With PET-MAD-S 1.6 (machine-learned potential), we obtain for Cs2CaMgSb2 (P-4m2) a lowest zone-center optical phonon frequency (negative if imaginary) of 48.31 1/cm, an orientation-averaged phonon thermal conductivity at room temperature of 1.483 W m⁻¹ K⁻¹, an in-plane (⊥ c) lattice thermal conductivity at room temperature of 1.739 W m⁻¹ K⁻¹, a phonon thermal conductivity along the c-axis at room temperature of 0.971 W m⁻¹ K⁻¹ and an isotropic average of the lattice thermal conductivity tensor at room temperature in the absence of isotopic disorder of 1.491 W m⁻¹ K⁻¹.